Simulation summary

Formula & Symmetry & Functional & S1–T1 exciton energy gap [meV] & S1 exciton binding energy (BSE) [eV] \\
\hline
N2O4Cl2F4 & P1 & the Bethe-Salpeter equation (on r²SCAN's bands) & 1018.4 & 3.322 \\